Simulation summary

Within HSE06 on r2SCAN geometries, the recoil ejection of SiF from the surface of (2×1)-reconstructed Si(100) surface with one H per dimer atom, of which 5.1 per nm² are then replaced with F (center-of-mass impulse on SiF along the outward normal, with its Si atom 1.52 Å below the highest atom and 3 Si-Si bonds to the substrate, cell area 1.18 nm², T = 0 K) (remark: the same calculation in r2SCAN missed its lab check on differences between elements' cohesive energies) is found to have an energy to remove a neutral SiF fragment to infinity without any relaxation of 6.40 eV.